Compound; Space group; Method; Remark; ΔE relative to P6/mmm [meV per atom]
BiCd2; Fmmm, no. 69; DFT (PBEsol); doubtful: it includes the strain energy of another functional's geometry; -39.10
hcp Ti; -; MEAM (force field); -; -143.6